Computed values

Q: What does hybrid DFT (HSE06) give for a Ru interstitial (Ruᵢ) in zinc blende GaAs [F4̄3m, cubic] (net spin 1 μB at charge +1 and 2 μB at charge 0) (remark: such barriers missed their lab check, and real ones can be far lower)?
A: The height of the crossing point above the initial-state minimum in the configuration coordinate diagram, electron capture at q = +1 is 0.69 eV, the electron capture barrier from Marcus theory (initial charge state +1) is 0.48 eV and the Marcus barrier height for hole trapping at the defect with charge 0 is 0.25 eV.

Task: estimate the PBEsol on r2SCAN geometries result for amorphous Ru₄₆W₂₈N₂₆ with one added Ge atom (relaxed from the largest voids, mean over sites) (remark: the same calculation in r2SCAN missed its lab check; a learned potential made the glass; other atoms move most in some hops; an estimate, as the glass settled further at some sites; single hops understate the barrier to diffusion).
Answer: insertion energy at the transition state of the easiest hop, with respect to bulk Ge 1.19 eV